First-principles data

HSE06 on r²SCAN+rVV10 geometries gives a slab model of the orthorhombic Pca21 ZrO₂ (100) surface (free-standing, 6 cation layers) (polar axis c, with 1 × (O replaced by 2 F) on each face per 26 Å² cell) (remark: not checked against measurements; the bare film is only metastable) a substitution energy per O replaced with 2 F, relative to the clean slab, with HF as reactant and H₂O as by-product (negative if exothermic) of -2.407 eV and an ionisation energy minus that of the adsorbate-free film (taken from the bulk valence band edge, mean of both sides) of 0.44 eV.